First-principles data

## (0001) hexagonal tantalum disilicide surface, 6.6 Å film
DFT (PBE) results
near-Fermi-level density of states (DOS, window half-width ≈ 0.2 eV): 0.885 states/eV per atom

## (110) YVRu2 surface in P4/mmm, No. 123, 4.4 Å film
DFT (PBEsol) results
near-Fermi-level density of states (DOS, window half-width ≈ 0.2 eV): 0.812 states/eV per atom

## Mg5S4Te in R-3m
MACE-MPA-0 (machine-learned potential) results
formation enthalpy: -1.26 eV per atom

## α-quartz SiO2 in P3121
HSE06@PBE results
calculated maximum bandgap in the neighbourhood of the Fermi energy: 7.544 eV
calculated highest occupied to lowest unoccupied eigenvalue gap: 7.544 eV
observed: band gap 9.0 eV (quartz, approximate)